First-principles data

[PBEsol + Landauer transport] Si at the Σ3 (112)[1-10] symmetric tilt grain boundary in fcc Cu, substituting for Cu, 1.6 solute atoms per nm² (remark: the same calculation in r2SCAN missed its lab check on pure metals' clean boundaries; may not be converged): specific resistance added to the clean boundary's = 0.081 fΩ m², specific resistance = 0.185 fΩ m², mean electron reflection probability = 17.2 %, Landauer conductance per area = 0.9335 ×10¹⁵ S/m²
[PBEsol on HSE06 geometries] IGZO (P2/m), Zn monovacancy next to a Si atom occupying a Ga lattice site, Ga and Zn ordered in rows, charge 0, spin 1/2, about C1 symmetry, nucleus: In with 6 O at 2.10 to 2.28 Å, 4.59 Å from the atom with the most spin (remark: this charge is never the stable one; the isotropic part lacks core polarization): isotropic ¹¹⁵In hyperfine coupling a = -44.6 MHz, axial ¹¹⁵In hyperfine coupling b (A∥ = a + 2b) = 1.34 MHz
[HSE06-D3(BJ)//r2SCAN+rVV10] amorphous Si3N4 with 4.3 NH2 and 4.3 NH per 100 Å² of surface, reaction N-H* + ZrCl4 → N-ZrCl3* + HCl, 1.16 nm² periodic slab model (remark: r2SCAN+rVV10 missed its lab check on barriers; an unconfirmed saddle; its edge-sharing tetrahedra may be unusually reactive; one patch of a glass that a learned potential made; the slab has a lower form): activation barrier (from the adsorbed state) = 1.14 eV, transition-state energy (relative to the separated reactants) = -1.22 eV
[r2SCAN+rVV10] a free-standing (100) film of 8 cation layers cut from tetragonal (P42/nmc) HfO2, indexed on a 3.6 × 3.6 × 5.2 Å cell, with 2 H2O taken up on each face per 37 Å² cell (remark: not checked against measurements): polar displacement of the cations relative to the anions in the film's middle (in-plane magnitude) = 0.030 Å, polar displacement of the cations relative to the anions in the film's middle (out-of-plane magnitude) = 0.000 Å